DFT results

BiCu2Ba2S5 (space group C2/m) / r2SCAN / E_f: -1.2 eV atom⁻¹
Bi2TiZr6 (space group P-62m) / r²SCAN+SOC / E_f: -0.3 eV atom⁻¹
Ca4GaP (space group P4/mmm) / HSE06 / E_f: -0.7 eV atom⁻¹
VLuO3 perovskite / rMS-RPBEl (remark: doubtful: it includes the strain energy of another functional's geometry) / E_f: -2.8 eV atom⁻¹